Calculated properties

tetragonal Sr2PtZn3Ga4 [P-4m2, #115], neutral platinum antisite on the zinc site (5-fold site), pure-element reservoirs, 30-atom supercell by HSE (remark: doubtful: it includes the strain energy of another functional's geometry) → formation enthalpy -1.7 eV
tetragonal La2Pd5Si2 [P4/mmm, #123], neutral vacancy on the lanthanum sublattice (12-fold site), pure-element reservoirs, 36-atom supercell by GGA-PBEsol → formation enthalpy 4.2 eV
TiMo3Te8 [P-6m2], neutral Ti interstitial, 36-atom cell, from the pure elements by mBEEF (remark: doubtful: it includes the strain energy of another functional's geometry) → formation enthalpy 1.0 eV
triclinic Cd5Hg2Se7 [P1, #1], neutral vacancy on the cadmium sublattice (site 2 of 5), pure-element reservoirs, 28-atom supercell by r²SCAN → formation enthalpy 3.6 eV
cubic Fe2GaAl [Fm-3m, #225], neutral iron antisite on the aluminum site, pure-element reservoirs, 32-atom supercell by MACE-MPA-0 (machine-learned potential) → formation enthalpy 0.3 eV
tetragonal In5Sn3 [P4/mmm, #123], neutral vacancy on the indium sublattice (site 2 of 3), 32-site supercell, μ_Sn at the Sn-rich limit by PET-OMAD-S (machine-learned potential) (remark: doubtful: it relaxed to a cell whose proportions differ from the given one's by over 8%) → formation enthalpy 0.4 eV
Fr2KAgF6 [Fm-3m], neutral F vacancy, 30-atom cell, from the pure elements by SG4 (remark: doubtful: it includes the strain energy of another functional's geometry) → formation enthalpy 1.4 eV
cubic YSc7 [Fm-3m, #225], neutral interstitial oxygen, 32-site supercell, μ_Y at the Y-rich limit by HSE (remark: doubtful: it includes the strain energy of another functional's geometry) → formation enthalpy -6.2 eV